DFT results

compound, space group, case, method, remark, result
Y3AgIn5, #157, -, vdW-DF, -, DOS within ~0.4 eV of E_F 0.461 states/eV per atom
BaAg10Zn2, P-1, -, MVS, -, DOS within ~0.4 eV of E_F 0.328 states/eV per atom
MgZrRh, #129, -, HSE12s, -, DOS within ~0.2 eV of E_F 0.394 states/eV per atom
In6Ga2TeSe7, -, "neutral tellurium-on-gallium antisite defect (next to 1 In, 1 Se and 2 Te) in a sheet, 32-atom cell", HSE06, -, calculated maximum gap around the Fermi energy 1.200 eV; calculated HOMO-LUMO energy gap ΔE_HL 1.200 eV; total spin moment m_s of the cell 1 Bohr magnetons; maximum local spin moment 0.313 Bohr magnetons
Ra2TlTaO6, #225, "zinc on the thallium site, 1 in 4", PBEsol, -, total spin moment m_s of the cell 0.995 Bohr magnetons; maximum local spin moment 0.088 Bohr magnetons
Mo10Si5P, #5, "neutral missing molybdenum atom (6-fold site), 32-atom cell, from the pure elements", PET-OMat-S (machine-learned potential), -, ΔE_f 1.8 eV
SrPtGe3(100) surface, #107, 6.7 Å film, PET-OMat-S (machine-learned potential), -, surface energy 0.7 J m⁻²
D1a WNi4, -, -, HSE06, -, DOS within ~0.2 eV of E_F 0.521 states/eV per atom
CrIr5, Cmmm, -, HSE06, -, calculated bandgap energy 0.0 eV
TiAl3N4, I4/mmm, "Pb substituting for Ti, 20% Pb", LDA, -, DOS within ~0.4 eV of E_F 0.278 states/eV per atom
ordered TiIn1.5Al1.5, #47, -, r2SCAN-L, -, calculated bandgap energy 0.0 eV
Co3Ga3Ge, #166, "neutral cobalt-on-gallium antisite defect, 28-atom cell", HSE06, -, DOS within ~0.4 eV of E_F 0.272 states/eV per atom; spin polarisation in the vicinity of the Fermi level 0.81 %; total spin moment m_s of the cell 14.2 Bohr magnetons; maximum local spin moment 2.192 Bohr magnetons
alpha-As2Te3, -, "niobium on the arsenic site (3-fold site), 1 in 12", PBEsol+SOC, "doubtful: the moment doesn't fit the electron count, so bands are partly filled on this k-mesh", calculated HOMO-LUMO energy gap ΔE_HL 0.000 eV
Hf2ZrS4Te2, #164, "neutral missing tellurium atom, 36-atom cell, from the pure elements", r2SCAN+D3(BJ), -, ΔE_f 3.1 eV
Pb4Cd2Sn2AsTe7, #1, close pair, LDA, doubtful: the reference from which the result counts may be unsound, pair interaction energy E_int (negative values indicate attraction) 0.106 eV
Au3Ag2Bi3, P63/mcm, "Zn substituting for Ag, 1 in 8", r2SCAN+SOC, -, DOS within ~0.4 eV of E_F 0.377 states/eV per atom
Ti4Nb2Mo, -, "film with its surfaces parallel to the (001) planes, about 12 Å thick ({11-20} on the underlying hexagonal axes)", PBEsol, -, DOS within ~0.2 eV of E_F 1.445 states/eV per atom
Co2Ag3Al3, Cm, "(010) surface, 7.2 Å film", r²SCAN, doubtful, work function Φ 4.0 eV
Mg14AgIn, #123, "neutral missing magnesium atom (site 2 of 5), 32-atom cell, from the pure elements", r²SCAN, -, ΔE_f 1.0 eV
PtAu5Cu6, #71, -, r²SCAN, -, DOS within ~0.4 eV of E_F 0.255 states/eV per atom
Ca2TeCl2, #164, "antimony on the tellurium site, 1 in 6", HLE17, doubtful, total spin moment m_s of the cell 1.001 Bohr magnetons
Na2Ta2SeS3(11-20) surface, #156, 5.1 Å film, PET-OMAD-S (machine-learned potential), -, surface energy 1.1 J m⁻²
La2Pt5Zn5, #47, "neutral missing platinum atom (next to 4 Pt and 4 Zn), 24-atom cell", r2SCAN+SOC, -, DOS within ~0.4 eV of E_F 0.435 states/eV per atom
NiAu2Sb6, P-31m, "neutral Xe interstitial, 27-atom cell, from the pure elements", PET-OMat-S (machine-learned potential), -, ΔE_f 2.8 eV
BaRuPF(100) surface, #129, 10.2 Å film, PBEsol, -, work function Φ 3.4 eV
GaAl3P2Sb2, Cm, "(010) surface, 6.2 Å film", r²SCAN, -, electron affinity 4.9 eV
ScNi2, #227, "hafnium on the scandium site, 1 in 8", vdW-DF2, "doubtful: the average over energy may be far from the value at the Fermi level itself, and can even change the other way", DOS within ~0.4 eV of E_F 0.784 states/eV per atom
VPd5Au2, #139, -, PET-OMat-S (machine-learned potential), -, atomic volume 16 Å3/atom
NbMoS2Se2, #12, "two-dimensional structure, 2 layers", rVV10, -, work function Φ 5.9 eV
Zn2SnSe3S, #8, -, r²SCAN, -, atomic volume 25 Å3/atom
Ba5Pt2In, #69, "zinc on the indium site, 1 in 4", HSE06, -, substitution energy E_sub 0.9 eV
ScGaAl, P-6m2, "Cd substituting for Ga, 1 in 12", HSE06, doubtful, DOS within ~0.4 eV of E_F 0.294 states/eV per atom